Computed values

RPBE predicts that the Ta3HfC2 (0001) surface (P-3m1) has a H adsorption energy (RPBE) of -1.21 eV.
r2SCAN gives Ir7Mg (Fm-3m) a modulus of rigidity of 186 GPa and a Young modulus of 469 GPa.
r2SCAN with spin-orbit coupling predicts that CdMg2Te3 (Cc) has a r2SCAN Rashba fraction of the CBM spin texture of 0.00 % and a valley splitting Δ_v of the valence band edge at the r²SCAN level of 0.000 meV.
a hydrogen-like model (on r2SCAN+rVV10's band mass) gives a missing Cl atom (VCl) in PrTeCl (P4/nmm) (remark: a hydrogen-like estimate; 4f levels left out) a distance of the deepest anion-vacancy transition level from the closest band edge in HSE06 of 0.02 eV and a donor ionisation energy E_C − E_D calculated with HSE06 of 0.02 eV.
r2SCAN predicts that GaNi2SbO6 (R3) has a modulus of rigidity of 93 GPa and a Young modulus of 243 GPa.
r2SCAN+rVV10 gives the (311) surface of Ca8N5 (F-43m) a surface energy σ of 0.85 J m-2.
r2SCAN+U+rVV10 gives the (111) surface of VO (Pmmn) a surface energy σ of 2.21 J m-2.
r2SCAN+U predicts that IrTi8Ga7F48 (P-1) has a compression modulus of 32 GPa.
r2SCAN+rVV10 predicts that the PbGeS2 (100) surface (Pmc21) has a surface energy σ of 0.51 J m-2.
r2SCAN gives InNi4 (I4/m) a density ρ of 9.47 g/cm^3, a signed distance to the hull of all other phases (positive above) of 86 meV per atom, a cohesive energy of 4.21 eV per atom and a density of states at the Fermi level of 1.00 per eV per atom.
r2SCAN predicts that LaZnTl (P63/mmc) has a density ρ of 8.62 g/cm^3, a signed distance to the hull of all other phases (positive above) of 45 meV per atom, a cohesive energy of 2.95 eV per atom and a density of states at the Fermi level of 0.42 per eV per atom.
r2SCAN gives the NbHfGe (110) surface (I4/mmm) a surface energy σ of 2.06 J m-2.
DD-r2SCANH with spin-orbit coupling gives CeSrN2 (R-3m) an excess of the smallest direct bandgap over the fundamental bandgap at the DD-r2SCANH level of 0.00 eV.
HSE06 gives Te2O5 (P21) a computed E_g (direct) of 3.37 eV and a computed band-gap energy (incl. SOC) of 3.16 eV.
r2SCAN+U predicts that Fe2Ge3O8 (P43212) has a density ρ of 5.30 g/cm^3 and a signed distance to the hull of all other phases (positive above) of 35 meV per atom.
r2SCAN+rVV10 gives ScPt2In (Fm-3m) a magnetic moment per atom of 0.00 μB per atom.
r2SCAN gives the (20-1) surface of La4Zn2N (C2/m) a surface energy σ of 0.77 J m-2.
r2SCAN gives SbSi31O64 (C2) a density ρ of 2.40 g/cm^3, a signed distance to the hull of all other phases (positive above) of 30 meV per atom and a cohesive energy of 6.37 eV per atom.
r2SCAN predicts that the (201) surface of Ba2CoGe2O7 (P-421m) has a surface energy σ of 0.80 J m-2.
r2SCAN gives a neutral missing Cu atom (VCu) in Cu3GeS4 (I-42m) (Cu-rich chemical potentials) a formation energy E_f of 1.29 eV.
r2SCAN predicts that the (100) surface of Y2IrO6 (P21/c) has a surface energy σ of 0.87 J m-2.
the study of doping limits (r2SCAN, against HSE06's band edges) predicts that ZnBeO2 (I-42d) has an n-type dopability limit below the conduction-band minimum (CBM) of 0.04 eV, a p-type Fermi level limit above E_v of 0.48 eV and a min(n-type doping limit below CBM, p-type doping limit above VBM) of 0.04 eV.
r2SCAN predicts that RuCo3Sc2 (P63/mmc) has a magnetic moment per atom of 0.70 μB per atom.
r2SCAN+rVV10 predicts that Gd5N (C2/m) has a cell volume per atom of 28.1 Å³ per atom.